Computed values

the gas-phase dissociation Ge(OH)4 → Ge(OH)3 + OH was studied in CCSD(T)//ωB97X-D3(BJ) (remark: not checked against measurements), where its BDE(0 K) equals 4.61 eV.
Within HSE06-D3(BJ)//r2SCAN+rVV10, a neutral Sb atom on Ge's site in clean Ge(001)-2×1 (1.28 nm² cell) (remark: r2SCAN+rVV10 missed its lab check) is found to have a segregation energy from the ninth to the sixth atomic layer, negative if favourable of -0.20 eV.
Within r2SCAN, an O atom (bonded to 1 In and 2 Zn; 3.40 Å from the defect) at an O vacancy (charge 0; the missing O was bonded to 2 In and 1 Zn; nearest metals Zn at 1.7 Å, In at 1.8 Å, In at 2.2 Å, Zn at 2.7 Å and Zn at 3.1 Å) in amorphous InGaZnO4 (a-InGaZnO4) (remark: such values missed their lab check; a learned potential made the glass) is found to have a NQCC C_Q for ¹⁷O of 4.57 MHz and an asymmetry ηQ of the quadrupole coupling tensor of 0.43.
tetragonal (P42/nmc) ZrO2 with Zn on 3.12% of the cation sites and compensating vacancies on 1.56% of the O sites (clamped to the polar phase's (001) plane at 0% biaxial strain, in its own lowest orientation, one quasi-random Zr31ZnO63 cell) was studied in r2SCAN+rVV10, where its average transverse effective charge Z*T of Zn equals 2.33 e, its average transverse effective charge Z*T of Zr equals 5.40 e and its average transverse effective charge Z*T of O equals -2.69 e.
Within r2SCAN + Boltzmann transport with a constant mean free path, KBi2 (Fd-3m) (r2SCAN structure) (remark: this method missed its lab check; without dispersion, so weakly bound layers or chains may lie too far apart; the bands' parts of the mean Hall coefficient nearly cancel, so unequal scattering could change even its sign) is found to have a weak-field ordinary Hall coefficient at 295 K of -0.605 ×10⁻¹⁰ m³/C.
the aq. reaction producing SiH3(NH2) + SiF3(NH2) from HF + SiF2(NH2)(NHSiH3) (in pure water, 1 M undissociated molecules, continuum solvation only) was studied in ωB97M-V/SMD//B3LYP-D4 (remark: checked against only a few measurements; the continuum hydrates HF too weakly), where its ΔG at 25 °C equals -58.0 kJ mol⁻¹ and its electronic energy of reaction equals -50.5 kJ mol⁻¹.
The reaction MoO2Cl2 → MoO2Cl* + Cl* at a full inhibitor layer of (dimethylamino)trimethylsilane (bound by SiMe3(NMe2) → SiC5H14N* + ½ H2; 1.8 per nm²), less one molecule per cell, on pristine Pt(111) (surface cell area 1.67 nm²) was studied in r2SCAN+rVV10 (remark: not checked against measurements), where its ΔEr for forming the adsorbed products from the non-interacting reactants equals -2.24 eV.
Within CCSD(T)//ωB97X-D3(BJ), the electron-induced loss of a singly charged iodine cation from gas-phase BiI3 leaving neutral BiI2 and 2 free electrons (remark: not checked against measurements) is found to have a thermochemical threshold at 0 K of 12.07 eV.